Computed values

compound & symmetry & system & theory & result \\
\hline
KB2F7 & P212121, #19 & - & r²SCAN & net magnetization 0.00 μB/atom \\
ZnHfF6 & Fm-3m & - & GGA-PBE & net magnetization 0.00 μB/atom \\
W2C & Pbcn, #60 & - & r²SCAN & mean atomic volume 12.4 A^3/atom \\
A-site-ordered perovskite HoCu3Fe4O12 & Im-3, #204 & - & r2SCAN linear response & magnon bandwidth from linear-response theory 100 meV; linear-response Curie–Weiss temperature ΘCW -877 K; magnon velocity from linear response 31.3 km/s \\
PtGeS & R3, #146 & - & PBEsol, harmonic & lowest Γ-point optical phonon frequency (PBEsol, negative if imaginary) 108 cm^-1; highest zone-centre vibrational frequency in PBEsol neglecting LO–TO splitting 358 cm^-1; lowest phonon frequency at cell-doubling q-points (PBEsol, negative if imaginary) 70 cm^-1; GGA-PBEsol frequency of the leading phonon instability (negative, 0 if absent) 0 cm^-1; maximum phonon frequency (PBEsol) 364 cm^-1; PBEsol mean phonon frequency ⟨ω⟩ 221 cm^-1 \\
cubic double perovskite Ba2MgOsO6 & - & - & r²SCAN & first-step gravimetric CO2 capacity 21.3 % \\
Heusler Ru2MnGe & - & - & r²SCAN & enthalpy of formation -0.35 eV/atom \\
K2GaF5 & P4/mmm, #123 & - & r2SCAN+rVV10 & net magnetization 0.00 μB/atom \\
Li2SnSe3 & Cc, #9 & - & HSE & computed band gap 2.21 eV \\
LaCu3Fe4O12 & Im-3, #204 & double counting: following, kelvin: 600 & PBEsol+DMFT at 600 K, paramagnetic & charge gap of the paramagnetic DMFT solution 0.0 eV; largest long-lived local moment along one axis in paramagnetic DMFT 4.2 μ_B; largest DMFT instantaneous local moment m_inst along the spin quantisation axis 4.28 μ_B \\
MgThF6 & R-3 & - & r²SCAN & ρ 4.84 g/cm³; E_compound − E_competing phases 81 meV per atom; cohesive energy 5.75 eV/atom \\
K3Zn2F7 & I4/mmm & - & r²SCAN & enthalpy of formation -2.86 eV/atom \\